Simulation summary

When Ni2SiAs in P21/c is calculated with r2SCAN meta-GGA, the net magnetic moment μ is 0.00 μ_B/atom.
We ran r2SCAN meta-GGA on SnMoTa₂ in P4/nmm and found that its net magnetic moment μ is 0.00 μ_B/atom.
We ran r²SCAN+rVV10 on AlPoI in P2₁/c and found that its net magnetic moment μ is 0.00 μ_B/atom.
We ran r²SCAN+U on Ti₅PtO₁₂ in Pnc2 and found that its net magnetic moment μ is 0.00 μ_B/atom.